slab model of the monoclinic HfO2 (001) surface (P21/c, free-standing, 6 cation layers), with 4 H2O taken up on each face per 26 Å² cell | r2SCAN+rVV10 (remark: not checked against measurements) | mean metal–ligand bond distance ⟨d⟩ in metal layer 1 numbered from the surface and averaged over the two faces: 2.126 Å | mean metal–ligand bond distance ⟨d⟩ in metal layer 2 numbered from the surface and averaged over the two faces: 2.124 Å | mean metal–ligand bond distance ⟨d⟩ in metal layer 3 numbered from the surface and averaged over the two faces: 2.125 Å
substrate-free ZrO2 film with a thickness of 8 cation layers, cut parallel to the (110) plane of the polar Pca21 crystal, polar axis c, with 1 × (O replaced by 2 F) on each face per 37 Å² cell | r2SCAN+rVV10 (remark: not checked against measurements) | mean metal–ligand bond distance ⟨d⟩ in metal layer 1 numbered from the surface and averaged over the two faces: 2.087 Å | mean metal–ligand bond distance ⟨d⟩ in metal layer 2 numbered from the surface and averaged over the two faces: 2.137 Å | mean metal–ligand bond distance ⟨d⟩ in metal layer 3 numbered from the surface and averaged over the two faces: 2.143 Å | mean metal–ligand bond distance ⟨d⟩ in metal layer 4 numbered from the surface and averaged over the two faces: 2.145 Å
unsupported 6-cation-layer Hf0.5Zr0.5O2 (001) slab cleaved from the centrosymmetric orthorhombic Pbcn phase, indexed on a 5.0 × 5.7 × 5.2 Å cell, Hf and Zr in alternate planes, with 1 H2O taken up on each face per 28 Å² cell | r2SCAN+rVV10 (remark: not checked against measurements) | mean metal–ligand bond distance ⟨d⟩ in metal layer 1 numbered from the surface and averaged over the two faces: 2.061 Å | mean metal–ligand bond distance ⟨d⟩ in metal layer 2 numbered from the surface and averaged over the two faces: 2.086 Å | mean metal–ligand bond distance ⟨d⟩ in metal layer 3 numbered from the surface and averaged over the two faces: 2.090 Å